## bare, unpassivated (110) RuAl, surface Ru atom (bonded to 6 Al and 4 Ru, and to C and O of the adsorbate; 0.1 Å above the adsorbate-free surface's top heavy atom; one of 3 alike) beside intact adsorbed tricarbonyl(2,3-dimethylbutadiene)ruthenium, adsorbate coverage of 1.00 per nm²
RPBE ΔSCF on r2SCAN+rVV10 geometries results
remark: its lab check passed, but had no case like this; at best metastable, as a reacted form is lower
Ru 3d5/2 BE shift from the substrate signal: 0.25 eV